First-principles data

Q: What does DFT-HSE06 give for YNbSe4 (I41/a) (under an applied pressure of 6 GPa)?
A: The calculated band gap is 1.01 eV.

Task: estimate the DFT-r2SCAN result for Fe3Co4Si (I41/amd).
Answer: density of states within about 0.4 eV of the Fermi level 0.391 states/eV per atom, spin polarisation near the Fermi level -31.20 %, largest spin moment on one atom 3.116 μB and energy relative to the P4/mmm order -0.538 meV/atom

Q: What does DFT-r2SCAN give for ordered CdPb2Se1.5S1.5 (P1) (remark: doubtful)?
A: The hole mass (harmonic mean over directions) is 0.346 m_e.

Q: What does rigid-ion Morse (force field) give for SrSnO3 (Imma) (+3.6% [010] uniaxial strain, lateral dimensions fixed)?
A: The energy relative to the unstrained cell is 12.74 meV/atom and the uniaxial stress, positive in tension is 8.028 GPa.

Task: estimate the SCC-DFTB+LJ (tight binding) result for C14H8N2 (P21) (at 3 GPa) (remark: doubtful: this method may have relaxed the cell to another structure than the given one).
Answer: calculated band gap 3.01 eV

Task: estimate the DFT-HSE06 result for ordered Cs0.5Rb0.5LiS0.5Se0.5 (Amm2).
Answer: calculated smallest direct gap 2.784 eV

Task: estimate the BEEF-vdW result for LaGe (F-43m) (remark: doubtful: it includes the strain energy of another functional's geometry).
Answer: formation energy -0.05 eV per atom

Task: estimate the DFT-HSE06 result for NiMo5 (Cmmm).
Answer: volume 14.8 Å³ per atom

Task: estimate the DFT-HSE06 result for Co6SiSb (P4/mmm) (remark: doubtful).
Answer: magnetic moment 0.05 μB per atom

Task: estimate the DFT-PBEsol result for Sn3SSeTe (C2/m) (C2 ordering, 57% unlike pairs) (remark: doubtful: it relaxed to a cell whose proportions differ from the given one's by over 8%).
Answer: volume 26.9 Å³ per atom

Q: What does SevenNet-l3i5 (machine-learned potential) give for Cu6AuSn (P-6m2)?
A: The volume is 13.9 Å³ per atom.

Q: What does DFT-PBEsol give for Cu2Ni2TeO6 (C2/m)?
A: The formation energy is -0.65 eV per atom.

Q: What does DFT-r2SCAN give for Co4PtNi4 (I4/mmm) ([100] axis strained uniaxially by -1.2%)?
A: The volume is 11.1 Å³ per atom.

Q: What does SevenNet-0 (machine-learned potential) give for Hf5C4N (R-3m)?
A: The lowest optical phonon at the zone centre (negative if imaginary) is 67.15 cm⁻¹.

Q: What does DFT-PBEsol give for CuSnSb2 (I-42d)?
A: The density is 6.088 g/cm³, the mean distance to the nearest neighbour is 2.588 Å, the lattice constant a is 6.147 Å, the lattice constant c is 12.29 Å and the mean distance from the Cu site to its 4 nearest neighbours is 2.504 Å.

Q: What does PBEsol+DMFT give for ScHf2VC4 (P2/m)?
A: The calculated band gap is 0.00 eV.

Task: estimate the MACE-MPA-0 (machine-learned potential) result for Mg4Sc5Ni (P4/mmm).
Answer: volume 22.2 Å³ per atom

Task: estimate the DFT-r2SCAN result for Ba2AgAl (R3m).
Answer: elastic constant C13 6.77 GPa, elastic constant C33 13.18 GPa, elastic constant C44 2.44 GPa, Poisson's ratio (Hill average) 0.317, longitudinal speed of sound in a polycrystal 2.269 km/s and transverse speed of sound in a polycrystal 1.175 km/s

Q: What does PET-MAD-S 1.6 (machine-learned potential) give for In2GaN3 (Immm)?
A: The shear modulus (Hill average) is 107.7 GPa, the Young's modulus (Hill average) is 274.4 GPa, the Poisson's ratio (Hill average) is 0.274, the longitudinal speed of sound in a polycrystal is 6.503 km/s, the transverse speed of sound in a polycrystal is 3.631 km/s and the elastic Debye temperature is 532.2 K.

Task: estimate the r2SCAN+D3(BJ) result for C11H7N (P21) (+2.25% biaxial (001) strain at constant perpendicular cell length).
Answer: electron effective mass 3.49 electron masses

Task: estimate the DFT-PBEsol result for LiBaCoH6 (F-43m).
Answer: formation energy -0.41 eV per atom

Task: estimate the DFT-PBEsol result for Pd5Hg (C2/m).
Answer: volume 15.3 Å³ per atom

Task: estimate the DFT-r2SCAN result for layered LiCrO2 ([0001] axis strained uniaxially by -1.6%) (remark: not the ground state).
Answer: calculated band gap 2.19 eV

Task: estimate the PET-OMat-S (machine-learned potential) result for Zr2Fe2Ir4CoNi3Ga4 (Fmm2).
Answer: bulk modulus 180 GPa